First-principles data

With DFT-r2SCAN, we obtain for B at the Σ3 (112)[1-10] symmetric tilt grain boundary in fcc Ir (substituting for Ir 0.8 Å from the boundary plane, one solute atom per 0.72 nm²) (remark: this method missed its lab check; the solute relaxes over 1 Å off that site) a solute binding energy relative to an interstitial site in bulk Ir, negative if bound of -0.17 eV.